Computed values

When Hf4GaGe3Te4 (P-42m, no. 111) is calculated with DFT (r2SCAN), the shear modulus is 33 GPa and the Young's modulus is 78 GPa. When a BP(10-10) slab (P63mc, no. 186) is calculated with r2SCAN+rVV10, the surface energy is 2.26 J/m2. When Ca2SrLi2Ge2Te4Se2 (R-3m, no. 166) is calculated with r2SCAN+rVV10, the lowest optical vibration at Γ is 30 cm⁻¹, the highest vibration at Γ, with the longitudinal shift is 346 cm⁻¹ and the mean frequency of the polar vibrations is 53 cm⁻¹. When NiSeO4 (Cmcm, no. 63) (temperature: 300) is calculated with Boltzmann equation in PET-OMat, on a structure that the potential relaxed and DFT didn't, the share of the lattice thermal conductivity that is tunnelling between modes at 300 K by the Boltzmann equation in a learned potential is 2.93 %, the share of the heat-carrying phonons' scattering that is by four-phonon collisions at 300 K by the Boltzmann equation in a learned potential is 5.0 %, the free path beyond which half of the heat is carried at 300 K by the Boltzmann equation in a learned potential is 28.6 nm, the lattice thermal conductivity along a at 300 K by the Boltzmann equation in a learned potential is 9.57 W/(m K), the lattice thermal conductivity along b at 300 K by the Boltzmann equation in a learned potential is 7.59 W/(m K) and the lattice thermal conductivity along c at 300 K by the Boltzmann equation in a learned potential is 6.57 W/(m K). We ran DFT (r2SCAN) on the (102) surface of MgHg2ZnSe4 (I-42m) and found that its surface energy is 0.32 J/m2. We ran DFT (r2SCAN) on MnGeO4 (Pmn21, no. 31) and found that its energy of formation is -1.91 eV/atom. We ran phonons at Γ and the response to a field (r2SCAN+rVV10) on AlY3Te4Se2 (Cmc21, no. 36) (temperature: 900, bands: hse06, carriers: holes, doping: 19) and found that its static permittivity, as AMSET was given it is 13.4 and its polar phonon's effective energy is 26 meV. We ran DFT (r2SCAN) on CsLuMg6S8 (R-3m) (temperature: 300) and found that its lattice thermal conductivity along c at 300 K by the Boltzmann equation in r2SCAN is 3.21 W/(m K).